Computed values

We ran GGA-PBEsol on Mg4Se3O5 (R3) and found that its low-frequency dielectric constant is 25.3.
We ran r²SCAN on half-Heusler PtTiGe (F-43m, no. 216) (uniaxial strain ε = -0.75% along [110]) and found that its low-frequency dielectric constant is 22.4.